DFT results

- Co diffusion along the symmetric tilt grain boundary of hcp Ru with boundary plane (202̄1) and tilt axis [12̄10]: DFT-PBEsol (remark: the same calculation in r2SCAN missed its lab check) migration energy of the substitutional cobalt–ruthenium vacancy complex along [12̄10] 1.57 eV, migration energy of the substitutional cobalt–ruthenium vacancy complex along [101̄4̄] 2.63 eV